Simulation summary

| formula | space group | system | theory | remark | result |
|---|---|---|---|---|---|
| AgCrTe2 | Cm | - | PBEsol | not the ground state | ΔH$_{f}$ 0.0 eV/atom |
| Ni2Ge3Si | Aem2 | at 3 GPa | r²SCAN | - | density of states N(E) averaged over approximately E$_{F}$ ± 0.4 eV 0.332 states/eV per atom |
| HfTi$_{3}$C$_{3}$Si | R3m | +1% uniaxial strain along [0001] | revTPSS | - | density of states N(E) averaged over approximately E$_{F}$ ± 0.2 eV 0.304 states/eV per atom |
| OsS$_{2}$ | Pnnm | on the lattice of FeS2 | LDA | - | calculated E$_{g}$^dir 1.605 eV |
| NbPtS$_{2}$Se$_{2}$ | Pm | at 1 GPa | GFN1-xTB (tight binding) | doubtful: it relaxed to a cell whose proportions differ from the given one's by over 8% | volume 17 Å³/atom |
| Ti$_{4}$CoAl$_{3}$ | Cm | - | PBEsol+DMFT | - | maximum PM-phase persistent d-shell moment 0.245 μ_B; max. d-shell μ$_{inst}$ 1.675 μ_B; ratio of the quasiparticle effective mass to the band mass 1.268 |
| LaSH | P-6m2 | - | r²SCAN | - | effective mass of electrons 0.41 m0 |
| InBiS$_{2}$ | C2/c | - | HSE06 | doubtful: it includes the strain energy of another functional's geometry | ΔH$_{f}$ -0.4 eV/atom |
| SbAs$_{3}$Se$_{6}$ | P2$_{1}$/m | +0.8% uniaxial strain along [100] | PET-OMAD-S+D3(BJ) (machine-learned potential) | - | strain energy per atom 0.238 meV atom⁻¹; σ$_{uniaxial}$ (tensile > 0) 0.421 GPa |
| Lu$_{2}$Ni$_{2}$O$_{7}$ | Fd-3m | - | AM05 | - | effective mass of electrons 0.88 m0 |
| Pb5SnS5Te | P3m1 | -1.5% biaxial strain in the (0001) plane, other dimensions held | LDA | - | density of states N(E) averaged over approximately E$_{F}$ ± 0.4 eV 0.076 states/eV per atom |
| FeNi$_{9}$Cu$_{2}$ | P4/mmm | - | r²SCAN | - | reflectance R at λ = 589 nm 68.04 %; index of refraction at 589 nm 2.330; Im(ñ) at 589 nm 4.251; index of refraction at 193 nm 1.225; Im(ñ) at 193 nm 2.088 |